First-principles data

monoclinic Li1 S2 [P21/c, no. 14]
functional: r²SCAN
electron DOS effective mass: 1.0 m0
Nc at room temperature: 2.7e+19 cm^-3
CB1–CB2 separation: 0.07 eV
mh*: 1.5 m0
density-of-states mass md* for holes: 2.0 m0
effective valence band density of states (300 K): 7.2e+19 cm^-3

trigonal K1 S6 Ta1 U1 [P312, no. 149]
functional: r²SCAN+rVV10
electron DOS effective mass: 23 m0
Nc at room temperature: 2.8e+21 cm^-3
CB1–CB2 separation: 0.00 eV
mh*: 1.0 m0
density-of-states mass md* for holes: 1.5 m0
effective valence band density of states (300 K): 4.7e+19 cm^-3

monoclinic Bi1 Ca2 O6 Rh1 [P21/c, no. 14]
functional: r²SCAN
electron DOS effective mass: 3.9 m0
Nc at room temperature: 1.9e+20 cm^-3
CB1–CB2 separation: 0.00 eV
mh*: 2.1 m0
density-of-states mass md* for holes: 3.7 m0
effective valence band density of states (300 K): 1.8e+20 cm^-3

RbGaH3 [Imm2]
functional: r²SCAN
electron DOS effective mass: 1.4 m0
Nc at room temperature: 4e+19 cm^-3
CB1–CB2 separation: 0.90 eV
mh*: 2.2 m0
density-of-states mass md* for holes: 9.3 m0
effective valence band density of states (300 K): 7.1e+20 cm^-3

rhombohedral Ba1 O11 Ta2 V2 [R-3m, no. 166]
functional: r²SCAN
electron DOS effective mass: 1.8 m0
Nc at room temperature: 6.2e+19 cm^-3
CB1–CB2 separation: 0.00 eV
mh*: 2.4 m0
density-of-states mass md* for holes: 3.6 m0
effective valence band density of states (300 K): 1.7e+20 cm^-3

tetragonal Mg1 O6 Ru1 Ta1 [P42nm, no. 102]
functional: r²SCAN
electron DOS effective mass: 2.9 m0
Nc at room temperature: 1.2e+20 cm^-3
energy of the next same-spin conduction band above the lowest conduction band: 0.06 eV
mh*: 3.3 m0
density-of-states mass md* for holes: 7.4 m0
effective valence band density of states (300 K): 5e+20 cm^-3

orthorhombic Ba1 H8 La2 [Immm, no. 71]
functional: r²SCAN
electron DOS effective mass: 3.4 m0
Nc at room temperature: 1.6e+20 cm^-3
CB1–CB2 separation: 1.06 eV
mh*: 0.61 m0
density-of-states mass md* for holes: 1.1 m0
effective valence band density of states (300 K): 2.7e+19 cm^-3

ScZr3F15 [R-3c]
functional: r²SCAN
electron DOS effective mass: 8.1 m0
Nc at room temperature: 5.8e+20 cm^-3
CB1–CB2 separation: 0.01 eV
mh*: 18 m0
density-of-states mass md* for holes: 23 m0
effective valence band density of states (300 K): 2.8e+21 cm^-3